{"compound": "AgB", "space_group": "I4/mmm, No. 139", "method": "DFT-HSE06", "average DOS within approximately ±0.2 eV of the Fermi level [states/eV per atom]": 0.233, "mean carrier speed at the Fermi energy [10⁵ m/s]": 9.778}